{"compound": "As in place of Si at the interface of SiO2 on Si(110), graded model", "system": "1.59×10¹⁴ per cm²", "method": "HSE06", "remark": "another sort of site lies lower; a nearly equal site gives another shift; an idealized interface; this method failed its lab check", "segregation energy relative to bulk silicon [eV]": 0.03}